Within HSE06, La2ZnNiO6 [R-3] is found to have a formation energy from the elements of -2.4 eV atom⁻¹.

Within HSEsol, Cs<sub>16</sub>Ag<sub>7</sub>Nd<sub>8</sub>NiBr<sub>48</sub> [I4/mmm] is found to have a formation energy from the elements of -1.7 eV atom⁻¹.

Within r²SCAN, TaCuGa [Cmcm] is found to have a formation energy from the elements of -0.3 eV atom⁻¹.

Within HSE06, Sr<sub>3</sub>Ga<sub>3</sub>Ge<sub>2</sub>SbO<sub>14</sub> [P321] is found to have a formation energy from the elements of -2.2 eV atom⁻¹.

Within HSEsol, Ag<sub>32</sub>HfZr<sub>7</sub>Se<sub>32</sub> [I-42m] is found to have a formation energy from the elements of -0.6 eV atom⁻¹.

Within r²SCAN, Pb<sub>7</sub>SiO<sub>16</sub> [Immm] is found to have a formation energy from the elements of -1.1 eV atom⁻¹.

Y<sub>2</sub>Pd<sub>5</sub>Cu<sub>5</sub> [Pmmm] was studied in r²SCAN, where its formation energy from the elements equals -0.5 eV atom⁻¹.

Within r²SCAN, Fe<sub>2</sub>IrGa [F-43m] is found to have a formation energy from the elements of -0.3 eV atom⁻¹.

Within r2SCAN+rVV10, In<sub>4</sub>GeSb<sub>2</sub>Te [I-42m] is found to have a formation energy from the elements of -0.2 eV atom⁻¹.

Sr5SnNb36O96 [Pm] was studied in r²SCAN, where its formation energy from the elements equals -2.9 eV atom⁻¹.

CaCuVO4(OH) [P212121] was studied in r²SCAN, where its formation energy from the elements equals -2.2 eV atom⁻¹.

CsLuCdTe<sub>3</sub> [Cmcm] was studied in HSEsol, where its formation energy from the elements equals -1.2 eV atom⁻¹.